First-principles data

According to DFT-r2SCAN, ZrW3Zn (P4/nmm, No. 129) has a ρ of 13.91 g/cc, a cohesive energy of the solid of 6.29 eV atom⁻¹ and an electronic density of states at the Fermi level N(E_F) of 0.527 per eV per atom.